Calculated properties

DFT (r2SCAN) gives N on O's site next to N on O's site in Si2N2O (space group Cmc21) (charge +2) (remark: such values missed their lab check) an initial-state ΔBE(N 1s) vs. defect-free crystal (single atom at r = 0.0 Å from defect center) of 5.74 eV, an initial-state ΔBE(N 1s) vs. defect-free crystal (single atom at r = 1.3 Å from defect center) of 5.57 eV, a N 1s binding-energy shift from the defect-free crystal in the initial-state approximation (average of 2 atoms 2.5 Å from the defect center) of 1.30 eV, a N 1s binding-energy shift from the defect-free crystal in the initial-state approximation (average of 2 atoms 2.7 Å from the defect center) of 1.60 eV, an initial-state ΔBE(N 1s) vs. defect-free crystal (single atom at r = 3.2 Å from defect center) of 1.76 eV and an initial-state ΔBE(N 1s) vs. defect-free crystal (single atom at r = 3.3 Å from defect center) of 1.76 eV.
DFT (r2SCAN) predicts that the point defect Rh_i in GaN (defect charge of +3) (remark: such values missed their lab check) has an average initial-state N 1s core-level shift (CLS, binding-energy scale) from pristine bulk for 3 atoms in the shell 2.2 Å from the defect center, lower in value of the shell's 2 environments of 1.95 eV and an initial-state N 1s core-level binding energy shift relative to the pristine crystal, averaged over 3 atoms at 2.2 Å from the defect center (higher value of 2 inequivalent site types at that distance) of 2.07 eV.
DFT (r2SCAN) gives the Hf_Al–V_Al complex in AlN (defect charge of -2) (remark: such values missed their lab check) an initial-state ΔBE(N 1s) vs. defect-free crystal (single atom at r = 1.6 Å from defect center) of -1.81 eV, an initial-state ΔBE(N 1s) vs. defect-free crystal (single atom at r = 1.8 Å from defect center) of -1.36 eV, a N 1s binding-energy shift from the defect-free crystal in the initial-state approximation (average of 2 atoms 2.7 Å from the defect center) of -0.77 eV, a N 1s binding-energy shift from the defect-free crystal in the initial-state approximation (average of 2 atoms 3.0 Å from the defect center) of -2.56 eV, an initial-state ΔBE(N 1s) vs. defect-free crystal (single atom at r = 3.4 Å from defect center) of -0.69 eV and an initial-state ΔBE(N 1s) vs. defect-free crystal (single atom at r = 4.2 Å from defect center) of -0.93 eV.
DFT (r2SCAN) predicts that the C_Si–Ti_Si complex in beta-Si3N4 (defect charge of 0) (remark: such values missed their lab check) has an initial-state ΔBE(N 1s) vs. defect-free crystal (single atom at r = 0.8 Å from defect center) of 0.42 eV, an initial-state N 1s ΔBE referenced to the defect-free host (1 atom, distance to defect center 2.2 Å, algebraic minimum over 2 nonequivalent sites at that distance) of -0.19 eV, an initial-state N 1s core-level binding energy shift relative to the pristine crystal, averaged over 2 atoms at 2.2 Å from the defect center (higher value of 2 inequivalent site types at that distance) of 0.64 eV, an initial-state ΔBE(Si 2p) vs. defect-free crystal (single atom at r = 2.5 Å from defect center) of 0.20 eV, an initial-state ΔBE(N 1s) vs. defect-free crystal (single atom at r = 2.8 Å from defect center) of 0.59 eV and a N 1s binding-energy shift from the defect-free crystal in the initial-state approximation (average of 2 atoms 3.0 Å from the defect center) of -0.40 eV.